Calculated properties

pristine Mo(110), surface Mo atom (bonded to H and 10 Mo, and to C of the adsorbate; level with the adsorbate-free surface's top heavy atom; one of 2 alike) beside intact adsorbed Pt(MeCp)Me3, coverage 0.89 per nm²; PBEsol ΔSCF on r2SCAN+rVV10 geometries (remark: its lab check passed, but had no case like this; partly dissociated, with a bond stretched by over 18%); Mo 3d5/2 binding energy (referenced to the Fermi level, calibrated to one measured line) 227.60 eV; Mo 3d5/2 chemical shift referenced to the substrate's own Mo 3d5/2 line -0.30 eV